Simulation summary

| Compound | Case | Functional | Remark | Φ_n(top interface) − Φ_n(stoichiometric top interface) [eV] |
|---|---|---|---|---|
| shorted SrRuO3(001)/PbTiO3(001)/SrRuO3(001) MFM stack (tetragonal P4mm ferroelectric, RuO2 electrode termination) | 17 cation planes thick, ending in PbO, cubic perovskite SrRuO3 strained to fit the film, abrupt single-domain model, with Sr in place of all the outermost cations at its top interface, polarized toward the top interface | PBEsol on r2SCAN+rVV10 geometries | not checked against measurements; carriers spilled into the film in r2SCAN+rVV10, so barriers and fields reflect a pinned band edge, not the interface; a band edge is near the Fermi level in r2SCAN+rVV10, so carriers may spill into the film in the reference capacitor | -0.18 |
| a shorted capacitor of tetragonal (P4mm) BaTiO3 (001) between RuO2-ended SrRuO3(001) electrodes | 17 cation planes thick, ending in BaO, cubic perovskite SrRuO3 strained to fit the film, abrupt single-domain model, with Pb in place of all the outermost cations at its top interface, polarized toward the top interface | LDA on r2SCAN+rVV10 geometries | not checked against measurements; sensitive to spin; a band edge may be pinned at the Fermi level; sensitive to spin in the reference capacitor | 0.04 |
| (001)-oriented polar orthorhombic Hf0.5Zr0.5O2 (space group Pca2_1) between short-circuited (110)-oriented tungsten electrodes | 8 cation layers thick, ordered alloy, bcc W strained to match the film, abrupt interfaces, single domain, polarization relative to cubic fluorite, 1/6 extra O per outermost cation at the top interface, P pointing toward that interface | RPBE on r2SCAN+rVV10 geometries | not checked against measurements | -0.02 |
| (001)-oriented polar orthorhombic Hf0.5Zr0.5O2 (space group Pca2_1) between short-circuited (110)-oriented molybdenum electrodes | 8 cation planes thick, ordered alloy, bcc Mo strained to fit the film, abrupt single-domain model, polarization counted from cubic fluorite, with 1/6 O removed for each outermost cation at its top interface, polarized away from the top interface | PBEsol on r2SCAN+rVV10 geometries | not checked against measurements | 0.06 |
| (111)-oriented polar orthorhombic Hf0.5Zr0.5O2 (space group Pca2_1) between short-circuited (0001)-oriented ruthenium electrodes | 6 cation planes thick, ordered alloy, hcp Ru strained to fit the film, abrupt single-domain model, polarization counted from cubic fluorite, with Si in place of all the outermost cations at its top interface, polarized toward the top interface | TASK on r2SCAN+rVV10 geometries | not checked against measurements; the film became distorted at an interface | 0.34 |
| short-circuited Pt(111)/wurtzite Al0.67Sc0.33N(0001)/Pt(111) capacitor | 8 cation planes thick, ordered alloy with zigzag chains of the rarer cation, fcc Pt strained to fit the film, abrupt single-domain model, with 1/3 N removed for each outermost cation at its top interface, polarized toward the top interface | PBEsol on r2SCAN+rVV10 geometries | not checked against measurements; a band edge may be pinned at the Fermi level | -1.75 |
| short-circuited Mo(110)/wurtzite Al0.67Sc0.33N(0001)/Mo(110) capacitor | 8 cation planes thick, ordered alloy with zigzag chains of the rarer cation, bcc Mo strained to fit the film, abrupt single-domain model, with 2/3 N added for each outermost cation at its top interface, polarized toward the top interface | PBEsol on r2SCAN+rVV10 geometries | not checked against measurements | 0.19 |
| short-circuited Al(111)/wurtzite Al0.67Sc0.33N(0001)/Al(111) capacitor | 8 cation planes thick, ordered alloy with zigzag chains of the rarer cation, fcc Al strained to fit the film, abrupt single-domain model, with 1 N removed and 1 O added for each outermost cation at its top interface, polarized toward the top interface | LDA on r2SCAN+rVV10 geometries | not checked against measurements; an electrode reconstructed; carriers spilled into the film in r2SCAN+rVV10, so barriers and fields reflect a pinned band edge, not the interface; an electrode reconstructed in the reference capacitor | -1.28 |